Calculated properties

beta-N4Si3, P-C pair (P_Si–C_Si), charge -1, atom: C with 3 N at 1.51 to 1.53 Å and 1 Si at 1.95 Å, part of the defect by PBEsol ΔSCF on r2SCAN geometries (remark: such values missed their lab check) -> core-level C 1s binding-energy shift (relative to C on Si's site at charge 0) -3.88 eV
a-InGaZnO4 with OH coverage of 6.9 nm⁻², C atom (in CO; bonded to O, and to O and In of the surface) of reacted CO (turned into CHO2 (with OH from the slab, on In and Zn)), coverage 0.86 per nm² by PBEsol ΔSCF on r2SCAN+rVV10 geometries (remark: not checked against measurements; one small patch, and a learned potential made the glass; the surface is metastable, as it has a lower form; other products may be lower; less sure, as electrons probably drifted into a level that the hole pulls down) -> core-level C 1s binding-energy shift (relative to C bonded to O in gaseous CO) -3.60 eV
SiO2(101) (α-cristobalite, single SiOH: 4.9 nm⁻²), C atom (in a molecule with no bond to the surface; bonded to 3 F and C) of intact adsorbed CF3COOH, coverage 0.61 per nm² by PBEsol ΔSCF on r2SCAN+rVV10 geometries (remark: not checked against measurements) -> core-level C 1s binding-energy shift (relative to C bonded to 3 F and C in gaseous CF3COOH) -0.55 eV
O-covered Mo(110) (0.50 ML, threefold sites, 2×1), C atom (bonded to 3 H and Al; one of 2 alike) of intact adsorbed AlMe2Cl, coverage 0.89 per nm² by r2SCAN ΔSCF on r2SCAN+rVV10 geometries (remark: not checked against measurements; at best metastable, as a reacted form is lower) -> core-level C 1s binding-energy shift (relative to C bonded to 3 H and Al in gaseous AlMe2Cl, after adding the adsorbate-free surface's work function) -1.52 eV, initial-state part of the C 1s shift (relative to C bonded to 3 H and Al in gaseous AlMe2Cl, after adding the adsorbate-free surface's work function) -0.02 eV, final-state (screening) part of the C 1s shift (relative to C bonded to 3 H and Al in gaseous AlMe2Cl, after adding the adsorbate-free surface's work function) -1.50 eV
amorphous Al2O3 surface at a coverage of 7.2 F atoms per nm², C atom (bonded to 3 H and C; one of 2 alike) of intact adsorbed acetylacetone (enol), coverage 0.90 per nm² by r2SCAN ΔSCF on r2SCAN+rVV10 geometries (remark: not checked against measurements; one small patch, and a learned potential made the glass; the surface is metastable, as it has a lower form) -> core-level C 1s binding-energy shift (relative to C bonded to 3 H and C in gaseous Hacac, 1.50 Å from its heavy neighbour) 0.71 eV, initial-state part of the C 1s shift (relative to C bonded to 3 H and C in gaseous Hacac, 1.50 Å from its heavy neighbour) 1.44 eV, final-state (screening) part of the C 1s shift (relative to C bonded to 3 H and C in gaseous Hacac, 1.50 Å from its heavy neighbour) -0.73 eV
Ru(0001), with a full layer of H in fcc hollows, C atom (in C8H25MoN4; bonded to 3 H and N; one of 8 alike) of reacted Mo(NMe2)4 (turned into C8H25MoN4 (with H from the slab, on Ru)), coverage 0.99 per nm² by PBEsol ΔSCF on r2SCAN+rVV10 geometries (remark: not checked against measurements; other products may be lower) -> core-level C 1s binding-energy shift (relative to C bonded to 3 H and N in gaseous Mo(NMe2)4, after adding the adsorbate-free surface's work function) 0.02 eV
bare m-ZrO2(-111) surface, C atom (bonded to H and 2 C; one of 3 alike) of intact adsorbed pyridine, coverage 0.75 per nm² by PBEsol ΔSCF on r2SCAN+rVV10 geometries (remark: not checked against measurements) -> core-level C 1s binding-energy shift (relative to C bonded to H and 2 C in gaseous pyridine, 1.39 and 1.39 Å from its heavy neighbours) 0.04 eV
pristine TiN (100) facet, C atom (in C8H10O2Ru; bonded to 2 H, C and Ru; one of 2 alike) of the adsorbed product of the step Ru(dmbd)(CO)3 → Ru(dmbd)(CO)2* + CO* (dmbd = 2,3-dimethylbutadiene), coverage 0.86 per nm² by RPBE ΔSCF on r2SCAN+rVV10 geometries (remark: not checked against measurements; the product may have lower forms; the hole is probably overscreened in this small cell; a charge-transfer final state, so the main line may lie higher) -> core-level C 1s binding-energy shift (relative to C bonded to 2 H, C and Ru in gaseous Ru(dmbd)(CO)3, after adding the adsorbate-free surface's work function) -3.19 eV
hydroxylated MgO(111), with 13.1 bridging OH per nm², C atom (in CH3O3S; bonded to 3 H and S) of the adsorbed product of the step OH* + MeSO3H → O3SMe* + H2O, coverage 1.09 per nm² by PBEsol ΔSCF on r2SCAN+rVV10 geometries (remark: not checked against measurements; the product may have lower forms) -> core-level C 1s binding-energy shift (relative to C bonded to 3 H and S in gaseous MeSO3H) -3.07 eV
hydroxylated monoclinic HfO2(-111), with 2.3 terminal OH and 2.3 bridging OH per nm², C atom (in C2H3O2; bonded to 3 H and C) of reacted acetic acid (split into C2H3O2 (on Hf) and H (on O)), coverage 0.76 per nm² by PBEsol ΔSCF on r2SCAN+rVV10 geometries (remark: not checked against measurements; other products may be lower) -> core-level C 1s binding-energy shift (relative to C bonded to 3 H and C in gaseous AcOH) -0.91 eV
adsorbate-free Pt (111) facet, C atom (in C5H5; bonded to H and 2 C, and to Pt of the surface; one of 5 alike) of the adsorbed product of the step RuCp2 → Ru(C5H5)* + C5H5*, coverage 0.94 per nm² by r2SCAN ΔSCF on r2SCAN+rVV10 geometries (remark: not checked against measurements; the program warned about the relaxation's electronic state; the product may have lower forms) -> core-level C 1s binding-energy shift (relative to C bonded to H, 2 C and Ru in gaseous RuCp2, after adding the adsorbate-free surface's work function) 0.05 eV, initial-state part of the C 1s shift (relative to C bonded to H, 2 C and Ru in gaseous RuCp2, after adding the adsorbate-free surface's work function) 2.62 eV, final-state (screening) part of the C 1s shift (relative to C bonded to H, 2 C and Ru in gaseous RuCp2, after adding the adsorbate-free surface's work function) -2.57 eV
adsorbate-free Ir (111) facet, C atom (bonded to N and 2 C, and to Ir of the surface; one of 2 alike) of intact adsorbed benzotriazole, coverage 0.98 per nm² by RPBE ΔSCF on r2SCAN+rVV10 geometries (remark: not checked against measurements) -> core-level C 1s binding-energy shift (relative to C bonded to N and 2 C in gaseous benzotriazole, 1.38, 1.40 and 1.41 Å from its heavy neighbours, after adding the adsorbate-free surface's work function) -0.40 eV
hexagonal La2O3 with a bare (0001) surface, C atom (in C3H9Si; bonded to 3 H and Si; one of 2 alike) of the adsorbed product of the step SiMe3(NMe2) → SiMe3* + NMe2*, coverage 0.83 per nm² by PBEsol ΔSCF on r2SCAN+rVV10 geometries (remark: not checked against measurements; the product may have lower forms; a little less sure, as it converged slowly) -> core-level C 1s binding-energy shift (relative to C bonded to 3 H and Si in gaseous SiMe3(NMe2)) -0.86 eV
pristine GaN (10-10) facet, C atom (in C5H7O2; bonded to H and 2 C) of reacted acetylacetone (enol) (split into C5H7O2 (on Ga) and H (on N)), coverage 1.01 per nm² by HSE06 ΔSCF on r2SCAN+rVV10 geometries (remark: not checked against measurements; other products may be lower) -> core-level C 1s binding-energy shift (relative to C bonded to H and 2 C in gaseous Hacac) -0.94 eV
bare NiAl(110), C atom (bonded to H, O and 2 C) of intact adsorbed AlMe2(OiPr), coverage 1.08 per nm² by PBEsol ΔSCF on r2SCAN+rVV10 geometries (remark: not checked against measurements) -> core-level C 1s binding-energy shift (relative to C bonded to H, O and 2 C in gaseous AlMe2(OiPr), after adding the adsorbate-free surface's work function) -1.01 eV
OH-terminated anatase TiO2(001) (4.7 terminal OH nm⁻²), C atom (bonded to 2 H, C and S) of intact adsorbed EtSH, coverage 0.78 per nm² by r2SCAN ΔSCF on r2SCAN+rVV10 geometries (remark: not checked against measurements; the real surface's full reconstruction is left out) -> core-level C 1s binding-energy shift (relative to C bonded to 2 H, C and S in gaseous EtSH) -0.66 eV, initial-state part of the C 1s shift (relative to C bonded to 2 H, C and S in gaseous EtSH) 0.73 eV, final-state (screening) part of the C 1s shift (relative to C bonded to 2 H, C and S in gaseous EtSH) -1.39 eV